Cs8At3Br4 in C2/m by r2SCAN+rVV10 → At 6p PDOS at E_F (states/eV/At atom) 0.008, Br 4p PDOS at E_F (states/eV/Br atom) 0.005
intermetallic AcAuGa6 in P4/mmm, #123 by r2SCAN → colour parameter L* 81, a* 0.00, CIELAB b* -3, C* value in CIELAB color space 3
Mn2Co3Ge (manganese cobalt germanide) in Cmmm, #65 by r2SCAN → cell volume per atom 12 Å3/atom
NiC4N6 in P42/mnm, #136 by r2SCAN → shortest C–N bond length 1.16 Å, shortest Ni–N bond length 2.02 Å
Nb4AuGeC2 in P-6m2, #187 by r2SCAN → average Bader volume of Nb 13.0 Å3, average Bader volume of Au 23.3 Å3, average Bader volume of Ge 19.8 Å3, average Bader volume of C 11.4 Å3
NaCrGeS3 in P21/m by r2SCAN+rVV10 → average Bader volume of Na 9.1 Å3, average Bader volume of Cr 9.7 Å3, average Bader volume of Ge 19.0 Å3, average Bader volume of S 27.1 Å3
intermetallic Mg3Zr12Zn in P4/mmm, #123 by r2SCAN → bulk elastic modulus 83 GPa
intermetallic La4Ga3 in R-3, #148 by r2SCAN → average Bader volume of La 25.7 Å3, average Bader volume of Ga 31.0 Å3